According to RPBE on rescaled PBEsol geometries, the (5 -1 1) surface of Rh (Fm-3m) (unreconstructed, vicinal to (100)) (remark: not checked against measurements) has a work function of 4.71 eV.

At the ωB97X-D3(BJ) level, the transition state of the gas-phase protolysis ScCp3 + HI → ScCp2I + CpH (on the singlet potential energy surface) shows a H-C distance (forming bond) of 1.90 Å and a H-C Mayer bond order (forming bond) of 0.14.

According to DFT-r2SCAN, the Zr_{i} defect in diamond cubic Si (net spin moment: 2 μB for charge +2, 3 μB for charge +1) (remark: the spin is unsure; this method missed its lab check) has a transition level above valence band (+2/+1) of 0.03 eV and a transition level below conduction band (+2/+1) of 0.74 eV. When Si (Fd-3m) is measured, the defect level above the valence band is 0.32 eV (for Zr, double donor, interstitial, activation energy) and the defect level above the valence band is 0.32 eV (single crystal, for Zr, double donor, interstitial Zr, DLTS).

At the DFT-PBEsol level, Zn-Ti co-doped h-BN-like AlN (8.33% Zn, 8.33% Ti of cation sites), constrained to be planar (σ = 0, single SQS configuration, Al40Zn4Ti4N48) (remark: not checked against measurements) shows a lattice constant a of 3.321 Å and a lattice constant c of 4.205 Å.

At the r2SCAN+rVV10 level, one W atom on defect-free freestanding single-layer 1H-WS2 (at the energy maximum along the penetration reaction coordinate) shows a distance from the sheet's mid-plane of 0.39 Å, a Bader charge of W of 0.98 e, a Hirshfeld moment of W of 0.00 μB, a net spin moment of 0 μB, a shortest W-S distance of 2.25 Å and a shortest W-W distance of 2.43 Å.

At the transition-state theory with Eckart tunneling on PW6B95-D3(BJ)//ωB97X-D3(BJ) level, the gas-phase ligand exchange Ni(CH2CHCH2)Cp + AlH3 → NiH(CH2CHCH2) + AlH2Cp (remark: not checked against measurements; in ωB97M-V at 300 °C it's limited by the products' separation, so only an upper bound; overstated, as the saddle lies below the reactants) shows a log10 of the rate constant in cm³ molecule⁻¹ s⁻¹ (100 °C, high-pressure limit) of -22.6, a log10 of the rate constant in cm³ molecule⁻¹ s⁻¹ (200 °C, high-pressure limit) of -19.3, a log10 of the rate constant in cm³ molecule⁻¹ s⁻¹ (300 °C, high-pressure limit) of -17.1 and a log10 of the rate constant in cm³ molecule⁻¹ s⁻¹ (400 °C, high-pressure limit) of -15.6.

According to PBEsol on r2SCAN+rVV10 geometries, tetragonal-phase (P4mm) BaTiO3(001) with RuO2-terminated SrRuO3(001) top and bottom contacts shorted together (single-domain BaO-terminated slab, 13 cation layers thick, cubic perovskite SrRuO3 constrained to the slab's in-plane lattice, abrupt contacts) (remark: the same calculation in HSE06 missed its lab check; sensitive to spin; a band edge may be pinned at the Fermi level) has an electron barrier (interface that the polarization points away from) of 0.69 eV, an electron barrier (interface that the polarization points toward) of 0.19 eV, a hole barrier (interface that the polarization points away from) of 1.11 eV and a hole barrier (interface that the polarization points toward) of 1.60 eV.

According to dielectric-dependent r2SCAN hybrid on r2SCAN geometries, substitutional Sn on the Si site at the C core of the basal 30° Shockley partial dislocation in CSi (P63mc, No. 186) (4H polytype, Burgers vector 1/3⟨1-100⟩, line along ⟨11-20⟩, glide plane (0001), core structure: glide set, with its core atoms paired along the line, one defect per 12.3 Å of line) (remark: the same calculation in r2SCAN missed its lab check in Si) has a binding energy to the dislocation (positive if they attract, charge 0) of 0.79 eV.

At the rev-vdW-DF2 level, the reaction Ir(acac)(CO)* → Ir(CO)* + acac* on Al/Ir-terminated IrAl(110) (acac: acetylacetonate) (remark: this method puts whole depositions too far uphill) shows a reaction energy (each species adsorbed separately) of 0.06 eV.

According to optB88-vdW//rev-vdW-DF2, the surface reaction Si2H6* + Cl* → SiH3SiH2* + HCl* on the Si-terminated NiSi2(111) surface (remark: the same calculation in rev-vdW-DF2 missed its lab check) has an activation barrier from the separately adsorbed reactants of 1.50 eV.

At the rev-vdW-DF2 level, Sc(MeCp)2 adsorbed on Sc/Si-terminated ScSi(010) (axes c < a < b) (remark: this method missed its lab check) shows a formation energy (against Sc(s), CH4(g) and H2(g)) of 8.49 eV.

According to r2SCAN on r2SCAN+rVV10 geometries, the adsorbed product of the step N-H* + AlMe2(OiPr) → N-AlMe(OiPr)* + CH4 on AlN(10-10) with 1 ML of NH2 on Al and 1 ML of H on N (1 ML = one per top-layer atom of that element) (at a coverage of 1.08/nm²) (remark: the product may have lower forms) has a shift of the vacuum level by the adsorbate (relative to the adsorbate-free surface) of -0.04 eV.

At the B2GP-PLYP-D3(BJ)//ωB97X-D3(BJ) level, the splitting of a free ClO2F molecule into neutral ClOF and O fragments (remark: not checked against measurements) shows a bond dissociation energy at 0 K of 2.96 eV.

At the DFT-PBEsol level, N4Si3 (P63/m, No. 176) (β-Si3N4 prototype) shows a lattice constant a of 7.629 Å and a lattice constant c of 2.911 Å.

At the scalar-relativistic Hartree-Fock level, a free pair of neutral zinc and tin atoms (lowest electronic state found, relative to the separated-atom limit) (remark: not checked against measurements) shows an interaction energy (0.3 Å apart) of 9255.8 eV, an interaction energy (0.35 Å apart) of 6207.2 eV, an interaction energy (0.4 Å apart) of 4356.5 eV, an interaction energy (0.45 Å apart) of 3117.2 eV, an interaction energy (0.5 Å apart) of 2216.0 eV and an interaction energy (0.6 Å apart) of 1192.5 eV.

At the RPBE//rev-vdW-DF2 level, the reaction CH3CHCHCH2* → CH2CHCHCH2* + H* on Ru(10-11) (remark: not checked against measurements) shows a reaction energy (each species adsorbed separately) of -0.25 eV.